First-principles data

At the DFT (r2SCAN) level, IrCuSnSb (space group P3m1) shows a V/N of 19 Å^3/atom.